Calculated properties

## an O vacancy near the interface of amorphous HfO2 on amorphous SiO2, 0.3 Å into the amorphous HfO2 from interface 1, total charge 0, reaction: the O vacancy + H2 → 2 H on its cations
HISS + transition-state theory with a kT/h prefactor results
remark: one path at one site in one model; the H2 is bound to the site; the reactants have a lower arrangement; not checked against measurements
lg(k_f/s⁻¹), ZPE-corrected, at 125 °C: 10.4
lg(k_f/s⁻¹), ZPE-corrected, at 400 °C: 11.6

## argon–cadmium neutral-atom pair in isolation, lowest electronic state found, classical scattering by the repulsive part of the potential, by centre-of-mass energy
scalar-relativistic MP2 results
remark: not checked against measurements
σ_MT(E = 100 eV): 4.24 Å²
σ_MT(E = 300 eV): 2.52 Å²
σ_MT(E = 1000 eV): 1.34 Å²

## Mo/O/Mo sandwich with bcc (001) leads and an O coverage of 6.7 atoms/nm², listed from the bottom up, close-packed rows parallel
PBEsol + Landauer transport results
remark: the same calculation in r2SCAN missed its lab check on sharp joins of pure metals; an idealized interface
specific resistance: 0.483 fΩ m²
average electron reflection coefficient: 38.1 %
ballistic Landauer conductance per unit area: 0.7887 ×10¹⁵ S/m²

## diamond cubic elemental silicon, chlorine at a substitutional site, net spin 1 μB at charge +2 and 0 μB at charge +1
HISS results
remark: the spin is unsure; may be a broken-symmetry spin state; such barriers missed their lab check, and real ones can be far lower
classical barrier for hole capture at charge state +1 (configuration-coordinate diagram): 0.32 eV
E_b (Marcus), hole capture, q = +1: 0.02 eV